First-principles data

## CaRhBi2 (space group P4/nmm, no. 129), Cd_Bi (8-fold site), 1 out of 16
r²SCAN+SOC results
density of states within about 0.4 eV of the Fermi level: 0.605 states/eV per atom

## Pt2Ge (space group P31m, no. 157), Cu_Ge (site 1 of 2), 1 out of 9
MS2 results
density of states within about 0.4 eV of the Fermi level: 0.425 states/eV per atom

## NbW2SnS8 (space group P3m1), neutral S vacancy (site 4 of 8), 36-atom cell
HSE12s+SOC results
density of states within about 0.4 eV of the Fermi level: 0.091 states/eV per atom

## MnFe2PtCo2 (space group P2/m, no. 10)
r²SCAN-L results
density of states within about 0.4 eV of the Fermi level: 0.716 states/eV per atom
spin polarisation near the Fermi level: -56.95 %
largest spin moment on one atom: 3.678 μB

## Zr2CoPt (space group Pmc21, no. 26)
PBEsol results
density of states within about 0.4 eV of the Fermi level: 0.786 states/eV per atom
shear modulus (Hill average): 42.73 GPa
Young's modulus (Hill average): 118.1 GPa
Poisson's ratio (Hill average): 0.382
longitudinal speed of sound in a polycrystal: 4.617 km/s
transverse speed of sound in a polycrystal: 2.019 km/s

## In3N2P (space group Cmc21, no. 36)
r²SCAN+D3(BJ)-ATM results
density of states within about 0.4 eV of the Fermi level: 0.050 states/eV per atom

## WN2 (space group Fm-3m, no. 225)
WC results
density of states within about 0.4 eV of the Fermi level: 0.678 states/eV per atom

## Hf6PtBi (space group Pm-3, no. 200), V_Pt[0], simulation box of 32 atoms
MS1 results
density of states within about 0.4 eV of the Fermi level: 0.875 states/eV per atom

## TaWSe4 (space group P-6m2, no. 187), F_i[0], simulation box of 24 atoms
rev-vdW-DF2 results
density of states within about 0.4 eV of the Fermi level: 0.243 states/eV per atom

## Ti8C4N (space group R-3m, no. 166), W_Ti (4-fold site), 1 out of 16
PBEsol results
density of states within about 0.4 eV of the Fermi level: 0.463 states/eV per atom

## TiVW4N6 (space group Pm, no. 6), C_N (site 4 of 6), 1 out of 12
r2SCAN results
density of states within about 0.4 eV of the Fermi level: 0.386 states/eV per atom

## AgMnSe2 (space group R3m, no. 160), Ga_Mn, 1 out of 7
HSE06 results
remark: not the ground state
density of states within about 0.4 eV of the Fermi level: 0.232 states/eV per atom
spin polarisation near the Fermi level: 99.29 %
net spin moment of the cell: 24 μB
largest spin moment on one atom: 4.201 μB

## TiNb2Si2 (space group P4/mbm, no. 127), Ge_Si, 1 out of 12
PBEsol results
density of states within about 0.4 eV of the Fermi level: 0.384 states/eV per atom

## W3GeSi5 (space group Fmm2, no. 42)
HSE12s results
density of states within about 0.4 eV of the Fermi level: 0.080 states/eV per atom

## NpPd5Al2 (space group Fmmm, no. 69), V_Pd[0] (12-fold site), simulation box of 32 atoms
MS0 results
density of states within about 0.4 eV of the Fermi level: 0.680 states/eV per atom
net spin moment of the cell: 0.036 μB
largest spin moment on one atom: 3.166 μB

## C49 TiSi2 (space group Cmcm, no. 63), Pt_Si (12-fold site), 1 out of 20
r²SCAN-L results
density of states within about 0.4 eV of the Fermi level: 0.365 states/eV per atom

## Pd2AgCu5 (space group I4/mmm, no. 139), Ga_Cu (next to 2 Ag, 6 Cu and 4 Pd), 1 out of 20
HSE06 results
density of states within about 0.4 eV of the Fermi level: 0.210 states/eV per atom

## In8N5P3 (space group Pm, no. 6), Pb_In (site 5 of 8), 1 out of 16
MS-B86bl results
density of states within about 0.4 eV of the Fermi level: 0.115 states/eV per atom

## Hf6NiTe2 (space group P31m, no. 157)
HSEsol results
density of states within about 0.4 eV of the Fermi level: 0.455 states/eV per atom

## Zr2CuP (space group Amm2), Mn substituting for Cu, 1 in 7
HISS results
density of states within about 0.4 eV of the Fermi level: 0.424 states/eV per atom

## Pd6ZnIn5 (space group C2/m, no. 12)
HISS results
density of states within about 0.4 eV of the Fermi level: 0.258 states/eV per atom

## Ba2AuIn3Al4 (space group P-4m2, no. 115)
r2SCAN results
density of states within about 0.4 eV of the Fermi level: 0.348 states/eV per atom

## SrCaCu2P2 (space group P-3m1, no. 164)
HSE06 results
remark: doubtful: the average over energy may be far from the value at the Fermi level itself, and can even change the other way
density of states within about 0.4 eV of the Fermi level: 0.049 states/eV per atom

## U2Ru2Sn (space group P4/mbm, no. 127)
OFR2 results
density of states within about 0.4 eV of the Fermi level: 1.977 states/eV per atom